Relaxed structures from a DFT study of N on Si's site near the interface of SiO2 on Si(001)

They can include metastable forms and reference structures, such as a clean host or a free molecule. Learned potentials proposed many of the starting structures, and made any amorphous part.

A periodic cell (H6NO86Si165, net moment 1 μB), relaxed in r2SCAN:
258
Lattice="12.1738 0 0 0 12.1738 0 -0.3008 0.1299 29.8115" pbc="T T T"
O 0.91 8.356 0.007
Si 9.37 11.244 0.106
O 3.837 1.39 0.19
O 5.845 6.17 0.215
Si 2.288 0.923 0.535
Si 2.415 8.903 0.47
O 10.432 10.105 0.517
Si 7.115 10.57 0.621
Si 5.316 1.921 0.689
Si 4.38 5.558 0.736
Si 7.391 6.647 0.7
Si 11.745 7.656 0.734
Si 11.999 4.037 0.842
Si 9.623 3.354 0.908
O 9.845 0.351 0.956
Si 2.341 10.975 1.674
Si 6.127 0.087 1.919
Si 1.156 2.443 1.939
Si 7.131 8.606 1.945
Si 8.458 5.026 2.035
Si 3.258 7.236 2.05
Si 10.878 9.416 1.953
Si 4.849 3.724 2.073
Si 9.687 1.42 2.189
Si 0.182 5.964 2.194
Si 4.175 11.595 3.144
Si 0.559 10.31 3.159
Si 2.91 3.234 3.3
N 1.766 6.641 3.286
Si 5.223 8.003 3.256
Si 8.994 9.089 3.343
Si 7.826 0.713 3.415
Si 11.619 1.745 3.418
Si 6.676 4.318 3.402
Si 10.341 5.582 3.393
Si 1.231 8.337 4.42
Si 2.266 5.178 4.478
Si 3.535 1.282 4.552
Si 5.989 6.205 4.634
Si 4.746 9.833 4.633
Si 10.884 3.657 4.668
Si 8.444 10.981 4.66
Si -0.016 12.056 4.697
Si 7.209 2.5 4.772
Si 9.655 7.34 4.761
Si 0.55 4.377 5.937
Si 4.117 5.59 5.926
Si 11.579 7.942 5.947
Si 2.919 9.129 5.928
Si 1.785 0.618 5.994
Si 5.33 1.858 5.999
Si 6.597 10.389 6.003
Si 10.279 11.555 6.022
Si 9.071 3.075 6.06
Si 7.799 6.745 6.054
Si 1.159 2.506 7.292
Si 4.721 3.723 7.3
Si 2.349 10.958 7.34
Si 5.982 0.041 7.362
Si 9.678 1.232 7.373
Si 8.426 4.907 7.394
Si 12.097 6.131 7.362
Si 3.574 7.368 7.36
Si 7.211 8.574 7.396
Si 10.92 9.742 7.361
Si 7.826 0.647 8.71
Si 11.509 1.892 8.692
Si 2.95 3.093 8.703
Si 6.564 4.293 8.7
Si 10.268 5.526 8.728
Si 1.752 6.733 8.719
Si 9.07 9.145 8.731
Si 0.535 10.402 8.733
Si 4.166 11.57 8.715
Si 5.394 7.947 8.751
Si -0.069 0.078 10.075
Si 3.555 1.252 10.055
Si 7.212 2.477 10.07
Si 10.895 3.7 10.084
Si 2.368 4.907 10.088
Si 5.985 6.098 10.111
Si 9.641 7.311 10.113
Si 1.125 8.554 10.071
Si 4.785 9.773 10.097
Si 8.447 11 10.067
Si 5.384 1.849 11.418
Si 9.047 3.113 11.434
Si 11.481 7.932 11.44
Si 2.949 9.142 11.426
Si 6.618 10.399 11.435
Si 10.264 11.642 11.424
Si 1.746 0.67 11.456
Si 0.565 4.284 11.454
Si 4.167 5.498 11.5
Si 7.816 6.682 11.486
Si 10.835 9.779 12.744
Si 9.669 1.307 12.796
Si 4.803 3.639 12.832
Si -0.036 6.107 12.797
Si 3.531 7.35 12.839
Si 7.187 8.552 12.769
Si 2.332 10.969 12.75
Si 5.996 12.227 12.804
Si 1.185 2.489 12.874
Si 8.443 4.869 12.902
Si 7.824 0.752 14.147
Si 8.992 9.204 14.099
Si 0.501 10.328 14.075
Si 4.142 11.556 14.118
Si 11.49 1.906 14.191
Si 10.353 5.514 14.177
Si 1.736 6.698 14.24
Si 5.373 7.981 14.153
Si 3.048 3.013 14.277
Si 6.574 4.226 14.268
Si 9.718 7.409 15.424
Si 8.365 11.068 15.423
Si -0.102 12.157 15.403
Si 5.973 6.167 15.483
Si 4.772 9.783 15.542
Si 3.592 1.101 15.624
Si 10.922 3.71 15.627
Si 2.502 4.892 15.598
Si 1.051 8.548 15.551
Si 7.147 2.393 15.746
Si 7.941 6.598 16.645
Si 10.278 11.441 16.707
Si 1.772 0.101 16.8
Si 2.831 9.349 16.82
Si 6.44 10.925 16.774
Si 8.889 3.559 16.885
Si 0.681 4.317 16.926
Si 11.25 8.464 16.881
Si 5.535 1.045 17.01
Si 4.305 5.573 17.017
O 8.298 5.073 17.124
O 10.733 9.961 17.248
O 2.321 10.82 17.319
O 0.387 5.771 17.599
H 4.798 4.343 17.71
H 10.033 0.156 17.874
O 7.842 7.624 17.913
O 1.255 0.76 18.197
O 1.046 3.347 18.191
O 3.07 8.418 18.167
O 6.884 10.156 18.171
O 9.229 3.114 18.428
O 11.35 7.846 18.392
Si 4.142 7.294 18.668
Si 11.708 6.346 18.843
Si 7.025 8.676 18.819
Si 1.579 2.085 19.048
O 10.361 5.482 19.004
O 5.534 8.074 18.977
Si 4.604 1.333 19.226
O 3.19 2.173 19.248
Si 9.665 4.154 19.604
O 4.329 12.01 19.838
O 5.607 2.128 20.225
O 0.428 6.325 20.171
O 3.718 6.707 20.15
O 7.829 8.819 20.211
O 0.78 1.972 20.452
O 10.764 3.421 20.497
O 8.395 4.629 20.455
H 2.145 10.991 20.632
O 6.07 5.724 20.812
O 10.58 0.874 21.135
O 7.992 1.48 21.1
H 2.429 7.953 21.095
O 8.693 11.152 21.133
Si 3.474 11.383 21.094
Si 11.531 2.197 21.187
Si 4.7 6.343 21.414
Si 6.541 2.028 21.543
Si 7.265 4.923 21.546
Si 8.125 9.693 21.541
Si 9.102 0.443 21.657
Si 0.557 6.93 21.66
O 4.229 10.099 21.729
O 1.738 8.025 21.762
O 6.714 3.52 22.147
O 11.341 7.639 22.056
O 3.354 0.347 22.244
O 5.045 7.684 22.236
O 4.017 5.212 22.345
O 6.739 9.783 22.357
O 9.227 9.037 22.502
O 0.801 5.664 22.639
Si 5.245 9.239 22.632
O 5.865 1.071 22.675
O 11.77 2.648 22.722
O 7.773 5.841 22.782
O 3.898 2.663 23.247
O 9.959 4.566 23.218
Si 10.412 8.235 23.22
O 9.037 0.525 23.273
Si 4.342 1.114 23.262
Si 3.883 4.221 23.622
Si 10.999 3.507 23.859
Si 8.956 5.657 23.874
O 9.749 7.041 24.101
Si 1.08 5.31 24.183
O 11.307 9.145 24.225
O 5.003 9.406 24.235
O 2.463 4.512 24.323
O 11.314 0.228 24.465
Si 9.861 0.923 24.596
O 4.256 0.4 24.726
O -0.09 4.326 24.736
O 5.045 4.505 24.722
O 10.106 2.511 24.762
O 1.133 6.678 25.028
O 1.713 11.95 25.002
O 4.795 7.037 25.19
O 8.391 5.142 25.289
Si 5.433 8.488 25.506
Si 0.228 12.142 25.62
O 7.057 8.457 25.682
Si 11.175 9.372 25.834
Si 3.095 12.237 25.812
O 9.071 0.425 25.894
Si 4.941 5.601 25.912
O 9.579 9.426 26.065
O -0.255 10.742 26.315
Si 1.102 7.37 26.487
O 2.244 8.517 26.542
O 0.321 1.311 26.566
O 11.844 8.125 26.644
O 2.917 1.383 26.747
Si 8.091 9.251 26.655
Si 7.759 5.07 26.767
O 3.679 5.231 26.83
O 6.28 5.72 26.801
O 7.463 10.737 26.845
O 3.288 10.987 26.828
O 4.809 8.963 26.928
O 7.491 3.533 27.174
Si 8.308 12.075 27.195
Si 3.312 9.444 27.328
Si 1.56 1.917 27.465
O 1.744 3.536 27.641
O 1.357 6.191 27.586
O 7.341 1.03 27.812
Si 2.452 5.002 27.847
O 8.73 5.861 27.803
O 8.273 8.477 28.065
O 9.367 11.673 28.348
Si 7.344 2.526 28.423
O 1.274 1.189 28.886
Si 8.733 7.124 28.852
O 3.029 9.255 28.922
H 6.022 10.491 29.191
O 5.945 2.619 29.257
H -0.066 4.459 29.255
O 3.085 5.188 29.331
O 8.62 2.873 29.351
O 10.253 7.289 29.486

A periodic cell (H6NO86Si165, charge -1), relaxed in r2SCAN:
258
Lattice="12.1738 0 0 0 12.1738 0 -0.3008 0.1299 29.8115" pbc="T T T"
O 1.027 8.314 0.026
O 6.077 6.037 0.055
Si 9.392 11.268 0.119
O 3.845 1.392 0.221
Si 2.556 8.913 0.416
O 10.443 10.12 0.526
Si 2.292 0.925 0.557
Si 4.543 5.647 0.615
Si 7.141 10.586 0.632
Si 5.314 1.95 0.734
Si 7.511 6.635 0.684
Si 11.863 7.664 0.774
O 9.861 0.369 0.978
Si 9.638 3.371 0.972
Si 12.019 4.093 0.981
Si 2.358 10.952 1.685
Si 3.523 7.328 1.815
Si 6.126 0.092 1.938
Si 7.238 8.613 1.934
Si 10.937 9.424 1.943
Si 1.153 2.435 1.981
Si 4.807 3.802 2.048
Si 8.421 5.002 2.087
Si 9.691 1.42 2.225
Si 0.08 6.025 2.4
Si 5.313 8.039 3.146
Si 0.594 10.243 3.18
Si 4.163 11.605 3.157
Si 2.881 3.299 3.313
Si 9.066 9.077 3.34
Si 7.82 0.703 3.437
Si 6.616 4.313 3.419
Si 11.617 1.713 3.459
Si 10.227 5.561 3.471
N 1.165 6.474 3.796
Si 3.502 1.309 4.55
Si 1.087 8.166 4.483
Si 2.091 5.157 4.602
Si 5.926 6.227 4.609
Si 4.722 9.79 4.594
Si 10.848 3.624 4.717
Si 8.432 10.952 4.662
Si -0.029 11.994 4.714
Si 7.169 2.49 4.782
Si 9.585 7.335 4.82
Si 4.051 5.593 5.914
Si 2.879 9.039 5.88
Si 1.763 0.587 6
Si 5.292 1.843 6.009
Si 11.479 7.931 6.044
Si 6.558 10.361 5.988
Si 10.25 11.532 6.042
Si 9.021 3.052 6.085
Si 0.478 4.275 6.063
Si 7.714 6.735 6.071
Si 4.673 3.718 7.289
Si 2.317 10.892 7.302
Si 9.635 1.205 7.391
Si 1.107 2.42 7.363
Si 8.377 4.898 7.404
Si 12.039 6.096 7.412
Si 3.538 7.343 7.381
Si 7.156 8.565 7.415
Si 10.85 9.735 7.422
Si 5.945 12.187 7.355
Si 7.78 0.619 8.72
Si 11.454 1.84 8.738
Si 2.919 3.066 8.714
Si 6.515 4.276 8.704
Si 1.711 6.706 8.738
Si 0.508 10.377 8.738
Si 4.124 11.527 8.699
Si 10.211 5.502 8.762
Si 5.35 7.931 8.773
Si 9.005 9.131 8.769
Si 3.524 1.216 10.05
Si 7.171 2.457 10.071
Si 10.852 3.673 10.104
Si 2.334 4.88 10.1
Si 5.948 6.079 10.122
Si 9.594 7.294 10.139
Si 1.089 8.532 10.083
Si 4.744 9.756 10.113
Si 8.396 10.984 10.096
Si 12.07 12.209 10.104
Si 5.349 1.82 11.419
Si 9.005 3.089 11.445
Si 2.909 9.126 11.439
Si 10.226 11.61 11.445
Si 1.715 0.651 11.465
Si 0.528 4.263 11.464
Si 4.131 5.479 11.51
Si 7.773 6.661 11.506
Si 11.444 7.914 11.452
Si 6.573 10.381 11.457
Si 9.64 1.287 12.804
Si 4.773 3.616 12.832
Si -0.067 6.088 12.805
Si 3.499 7.334 12.848
Si 7.149 8.533 12.785
Si 10.8 9.755 12.764
Si 2.298 10.953 12.762
Si 5.962 12.212 12.818
Si 1.153 2.471 12.883
Si 8.411 4.848 12.913
Si 8.958 9.18 14.113
Si 0.468 10.317 14.088
Si 4.108 11.541 14.127
Si 7.797 0.735 14.151
Si 11.459 1.892 14.202
Si 10.324 5.494 14.184
Si 1.705 6.686 14.247
Si 5.337 7.965 14.166
Si 3.021 2.999 14.279
Si 6.543 4.208 14.273
Si 9.695 7.388 15.435
Si 8.341 11.052 15.425
Si -0.132 12.146 15.419
Si 5.949 6.151 15.49
Si 3.562 1.091 15.626
Si 10.899 3.698 15.641
Si 2.485 4.883 15.597
Si 1.026 8.537 15.559
Si 4.745 9.772 15.551
Si 7.128 2.38 15.745
Si 7.918 6.581 16.651
Si 10.247 11.426 16.717
Si 1.746 0.098 16.809
Si 2.804 9.347 16.825
Si 6.419 10.917 16.771
Si 8.864 3.545 16.896
Si 0.669 4.311 16.924
Si 11.227 8.453 16.888
Si 5.516 1.035 16.991
Si 4.282 5.569 17.024
O 8.262 5.055 17.139
O 10.699 9.946 17.26
O 2.29 10.814 17.33
O 0.389 5.772 17.593
H 4.768 4.346 17.733
H 9.995 0.137 17.887
O 7.826 7.614 17.914
O 1.245 0.762 18.211
O 1.043 3.35 18.195
O 3.05 8.422 18.175
O 6.88 10.16 18.171
O 9.201 3.103 18.443
O 11.341 7.839 18.401
Si 4.134 7.305 18.662
Si 11.702 6.335 18.836
Si 7.022 8.679 18.816
Si 1.584 2.091 19.05
O 10.357 5.465 18.971
O 5.525 8.088 18.97
Si 4.612 1.336 19.199
O 3.196 2.175 19.24
Si 9.663 4.151 19.6
O 4.347 12.015 19.819
O 5.637 2.14 20.171
O 0.41 6.298 20.171
O 3.724 6.73 20.152
O 7.839 8.824 20.201
O 0.797 1.988 20.461
O 10.771 3.422 20.485
O 8.416 4.657 20.466
H 2.163 10.989 20.608
O 6.088 5.754 20.815
O 10.601 0.88 21.137
O 8.018 1.491 21.075
H 2.419 7.915 21.081
O 8.73 11.161 21.107
Si 3.482 11.404 21.077
Si 11.543 2.208 21.188
Si 4.721 6.388 21.409
Si 6.561 2.041 21.496
Si 8.149 9.71 21.521
Si 9.12 0.452 21.648
Si 7.276 4.941 21.55
Si 0.548 6.908 21.659
O 1.722 8.012 21.739
O 4.239 10.147 21.758
O 6.721 3.527 22.114
O 11.333 7.614 22.062
O 3.341 0.4 22.191
O 5.077 7.736 22.212
O 4.02 5.279 22.345
O 6.762 9.836 22.325
O 9.242 9.047 22.487
O 5.871 1.077 22.609
O 0.807 5.64 22.631
Si 5.279 9.284 22.631
O 11.774 2.661 22.721
O 7.775 5.838 22.805
O 3.935 2.719 23.148
Si 4.349 1.166 23.192
O 9.987 4.599 23.214
Si 10.418 8.241 23.222
O 9.035 0.531 23.264
Si 3.906 4.256 23.596
Si 11.003 3.519 23.859
Si 8.969 5.666 23.89
O 9.737 7.066 24.114
Si 1.095 5.295 24.178
O 11.33 9.155 24.205
O 5.079 9.438 24.236
O 2.481 4.5 24.302
O 11.302 0.26 24.471
Si 9.844 0.939 24.598
O 4.268 0.489 24.664
O 10.083 2.532 24.743
O -0.073 4.313 24.741
O 5.085 4.524 24.677
O 1.715 12.057 24.927
O 1.14 6.67 25.005
O 4.889 7.059 25.15
O 8.435 5.124 25.304
Si 5.504 8.511 25.506
Si 0.248 12.192 25.6
Si 3.105 0.132 25.737
O 7.125 8.481 25.712
Si 11.228 9.4 25.818
O 9.054 0.448 25.894
Si 4.999 5.621 25.874
O 9.635 9.48 26.06
O -0.181 10.766 26.276
O 2.303 8.522 26.439
Si 1.152 7.385 26.457
O 0.341 1.341 26.57
O 11.899 8.153 26.622
O 2.934 1.407 26.731
O 3.704 5.255 26.74
Si 8.165 9.266 26.69
O 3.338 11.006 26.652
Si 7.806 5.076 26.792
O 6.327 5.726 26.776
O 4.841 8.984 26.906
O 7.513 10.741 26.897
O 7.521 3.549 27.221
Si 3.332 9.496 27.227
Si 8.336 12.099 27.228
Si 1.587 1.946 27.471
O 1.779 3.567 27.623
O 1.422 6.22 27.563
O 7.372 1.052 27.849
Si 2.518 5.024 27.812
O 8.801 5.871 27.799
O 8.405 8.474 28.076
O 9.418 11.716 28.363
Si 7.37 2.546 28.478
O 2.97 9.452 28.789
O 1.303 1.223 28.892
Si 8.87 7.119 28.875
O 3.226 5.189 29.249
H 6.05 10.494 29.203
O 5.969 2.624 29.302
O 8.653 2.899 29.394
H -0.019 4.589 29.417
O 10.394 7.26 29.497

A periodic cell (H6NO86Si165, charge -1), relaxed in r2SCAN:
258
Lattice="12.1738 0 0 0 12.1738 0 -0.3008 0.1299 29.8115" pbc="T T T"
Si 9.32 11.296 0.099
O 3.871 1.442 0.174
O 5.797 6.189 0.289
Si 2.382 9.004 0.393
Si 2.318 0.992 0.546
O 10.437 10.252 0.579
Si 7.087 10.58 0.643
Si 5.333 1.967 0.736
Si 7.359 6.667 0.729
Si 11.698 7.765 0.655
O 9.701 0.497 0.841
Si 4.313 5.585 0.793
Si 9.697 3.458 0.943
Si 12.122 4.149 0.947
Si 2.321 11.036 1.668
Si 6.12 0.102 1.949
Si 1.219 2.48 1.999
Si 3.159 7.384 1.96
Si 7.109 8.616 1.978
Si 10.888 9.491 1.973
Si 4.825 3.744 2.135
Si 8.489 5.081 2.074
Si 9.683 1.471 2.164
Si 0.205 6.194 2.176
N 1.561 7.254 2.853
Si 0.543 10.41 3.172
Si 4.183 11.546 3.158
Si 5.177 7.969 3.259
Si 7.845 0.721 3.423
Si 11.627 1.756 3.4
Si 2.96 3.148 3.434
Si 6.696 4.317 3.418
Si 10.399 5.634 3.422
Si 8.999 9.093 3.353
Si 1.212 8.377 4.252
Si 3.569 1.187 4.585
Si 4.755 9.79 4.642
Si 10.924 3.666 4.675
Si 2.306 4.971 4.689
Si 5.95 6.165 4.66
Si 8.453 10.98 4.669
Si -0.023 12.102 4.723
Si 7.221 2.491 4.791
Si 9.642 7.348 4.79
Si 11.624 7.898 5.898
Si 2.906 9.041 5.877
Si 1.8 0.57 6.03
Si 5.355 1.81 6.027
Si 0.582 4.226 6.045
Si 4.151 5.45 6.02
Si 6.609 10.357 6.007
Si 10.29 11.532 6.038
Si 9.101 3.058 6.057
Si 7.783 6.712 6.06
Si -0.056 6.075 7.343
Si 3.584 7.3 7.344
Si 10.952 9.69 7.341
Si 2.348 10.87 7.322
Si 9.688 1.204 7.388
Si 1.147 2.398 7.39
Si 4.788 3.649 7.382
Si 8.44 4.875 7.404
Si 7.219 8.541 7.404
Si 6 12.169 7.38
Si 7.843 0.606 8.726
Si 2.969 3.037 8.736
Si 10.291 5.494 8.725
Si 1.761 6.687 8.715
Si 5.392 7.906 8.746
Si 9.095 9.101 8.722
Si 0.545 10.348 8.741
Si 4.164 11.512 8.707
Si 11.502 1.807 8.757
Si 6.617 4.229 8.753
Si 3.564 1.191 10.068
Si 7.25 2.421 10.113
Si 10.906 3.661 10.093
Si 2.379 4.866 10.096
Si 5.999 6.06 10.114
Si 9.654 7.27 10.116
Si 1.132 8.502 10.076
Si 4.792 9.727 10.1
Si 8.47 10.952 10.07
Si -0.071 12.174 10.116
Si 5.396 1.799 11.427
Si 11.488 7.891 11.45
Si 2.954 9.1 11.43
Si 6.63 10.357 11.432
Si 1.753 0.621 11.472
Si 9.077 3.069 11.463
Si 0.575 4.246 11.462
Si 4.177 5.463 11.503
Si 7.825 6.648 11.489
Si 10.268 11.581 11.457
Si 9.693 1.262 12.818
Si 4.81 3.599 12.832
Si -0.03 6.066 12.806
Si 3.539 7.313 12.844
Si 7.196 8.515 12.775
Si 10.837 9.726 12.771
Si 2.34 10.923 12.762
Si 6.01 12.182 12.81
Si 1.192 2.45 12.881
Si 8.451 4.834 12.908
Si 8.991 9.162 14.12
Si 0.507 10.293 14.088
Si 4.151 11.517 14.122
Si 7.835 0.715 14.152
Si 11.505 1.872 14.212
Si 10.356 5.482 14.185
Si 1.742 6.665 14.245
Si 5.379 7.949 14.157
Si 3.055 2.98 14.279
Si 6.58 4.194 14.267
Si 9.72 7.37 15.442
Si 8.371 11.035 15.434
Si -0.091 12.123 15.42
Si 5.979 6.134 15.485
Si 4.779 9.75 15.549
Si 3.596 1.068 15.622
Si 10.924 3.684 15.64
Si 2.507 4.859 15.601
Si 1.056 8.514 15.558
Si 7.153 2.362 15.74
Si 7.941 6.562 16.657
Si 10.283 11.411 16.717
Si 1.781 0.074 16.812
Si 2.834 9.324 16.82
Si 6.443 10.9 16.778
Si 8.886 3.525 16.89
Si 0.682 4.298 16.929
Si 11.255 8.436 16.886
Si 5.54 1.024 17
Si 4.309 5.546 17.018
O 8.284 5.034 17.14
O 10.737 9.932 17.26
O 2.331 10.792 17.332
O 0.413 5.752 17.619
H 4.803 4.326 17.728
H 10.038 0.124 17.887
O 7.838 7.589 17.926
O 1.275 0.733 18.217
O 1.034 3.32 18.194
O 3.066 8.395 18.169
O 6.888 10.133 18.178
O 9.217 3.081 18.438
O 11.354 7.823 18.4
Si 4.141 7.273 18.66
Si 11.706 6.321 18.845
Si 7.024 8.652 18.822
O 10.359 5.452 18.973
O 5.531 8.055 18.982
Si 1.582 2.07 19.053
Si 4.611 1.342 19.205
O 3.193 2.178 19.25
Si 9.657 4.139 19.594
O 4.339 12.02 19.82
O 3.704 6.698 20.144
O 5.617 2.144 20.198
O 0.386 6.303 20.198
O 7.827 8.803 20.216
O 8.395 4.64 20.445
O 0.779 1.967 20.459
O 10.755 3.415 20.497
H 2.127 11.031 20.588
O 6.059 5.722 20.807
O 7.993 1.48 21.087
H 2.402 7.928 21.072
O 8.699 11.152 21.117
Si 3.456 11.406 21.061
O 10.581 0.874 21.151
Si 11.53 2.199 21.192
Si 4.694 6.356 21.405
Si 6.543 2.039 21.521
Si 7.263 4.932 21.537
Si 8.108 9.703 21.532
Si 9.097 0.442 21.654
Si 0.525 6.941 21.672
O 1.714 8.03 21.739
O 4.188 10.111 21.698
O 6.722 3.526 22.136
O 11.321 7.673 22.073
O 3.337 0.376 22.206
O 5.049 7.709 22.201
O 6.707 9.83 22.316
O 4.002 5.251 22.356
O 9.186 9.048 22.519
O 5.849 1.087 22.645
Si 5.22 9.267 22.597
O 11.766 2.669 22.722
O 0.768 5.686 22.663
O 7.764 5.856 22.771
Si 4.324 1.15 23.221
O 3.888 2.701 23.199
O 9.954 4.599 23.207
Si 10.382 8.259 23.236
O 9.011 0.521 23.27
Si 3.861 4.247 23.62
Si 10.981 3.528 23.851
Si 8.939 5.673 23.874
O 9.727 7.059 24.113
Si 1.054 5.322 24.203
O 11.259 9.182 24.241
O 4.966 9.435 24.195
O 2.437 4.521 24.318
O 11.286 0.267 24.469
Si 9.828 0.947 24.591
O 4.229 0.455 24.686
O 10.061 2.539 24.731
O -0.114 4.331 24.748
O 5.014 4.522 24.729
O 1.676 12.015 24.973
O 1.105 6.685 25.05
O 4.787 7.063 25.152
O 8.364 5.148 25.279
Si 5.408 8.522 25.466
O 7.032 8.524 25.632
Si 0.202 12.185 25.624
Si 3.066 0.129 25.77
O 9.047 0.47 25.897
Si 4.916 5.638 25.903
Si 11.14 9.409 25.853
O 9.546 9.46 26.103
O 11.898 10.781 26.313
Si 1.083 7.41 26.496
O 2.22 8.564 26.495
O 0.3 1.344 26.582
O 11.822 8.161 26.646
Si 8.032 9.316 26.647
O 2.894 1.44 26.712
O 3.283 11.039 26.748
Si 7.738 5.114 26.766
O 3.652 5.295 26.826
O 6.257 5.763 26.783
O 7.41 10.811 26.806
O 4.78 9 26.882
O 7.477 3.587 27.206
Si 8.291 12.116 27.203
Si 3.287 9.506 27.267
Si 1.549 1.967 27.465
O 1.723 3.589 27.613
O 1.355 6.252 27.612
O 8.699 5.95 27.769
O 7.402 1.101 27.875
Si 2.438 5.046 27.861
O 8.131 8.539 28.058
O 9.341 11.628 28.325
Si 7.404 2.604 28.485
Si 8.654 7.2 28.838
O 2.993 9.39 28.85
O 1.297 1.251 28.892
H 5.984 10.499 29.219
O 6.022 2.67 29.345
O 8.702 3.03 29.349
H 0.031 4.503 29.34
O 3.082 5.186 29.34
O 10.174 7.448 29.419
O 0.571 8.589 29.729
